Calculations on Mg2PN3 in Cmc21 with M06-2X yield a calculated smallest direct gap of 8.491 eV. With DFT-LDA, we obtain for Ni4InGe3 in Im-3m (on the lattice of Ni4AlGe3) a density of states within about 0.2 eV of the Fermi level of 0.426 states/eV per atom and a largest spin moment on one atom of 0.000 μB. Calculations on Cu$_{4}$S$_{3}$O in I-42m, No. 121 with r²SCAN yield a lowest optical phonon at the zone centre (negative if imaginary) of 100.0 cm⁻¹. With GGA-PBEsol, we obtain for NaK$_{2}$Rb$_{2}$F$_{5}$ in C2/m, No. 12 a calculated smallest direct gap of 5.817 eV.